With PBEsol on r2SCAN+rVV10 geometries, we obtain for a shorted capacitor of polar (Pca21) Hf0.5Zr0.5O2 (111) between Ru(0001) electrodes (6 cation planes thick, ordered alloy, hcp Ru strained to fit the film, abrupt single-domain model, polarization counted from cubic fluorite, with W in place of the metal of the electrode's first plane at its top interface, polarized toward the top interface) (remark: not checked against measurements; the film became distorted at an interface) a shift of the top interface's electron barrier from the unmodified interface's of -0.68 eV.
With r2SCAN+rVV10, we obtain for the TiN/o-Hf₀.₅Zr₀.₅O₂/TiN stack in short circuit ((001)-oriented Pca2_1 film, Ti-terminated (111) electrodes) (8 cation planes thick, ordered alloy, rock-salt TiN strained to fit the film, abrupt single-domain model, polarization counted from cubic fluorite, with Ta in place of the metal of the electrode's first plane at its top interface, polarized away from the top interface) (remark: not checked against measurements; the film became distorted at an interface; the reference film became distorted at an interface) a shift of the top interface's electron barrier from the unmodified interface's of 0.05 eV.